Computed values

Calculations on Al₄N₃P (space group Pm, #6) with HISS (remark: without LO-TO splitting) yield a highest zone-center phonon frequency of 755 cm-1.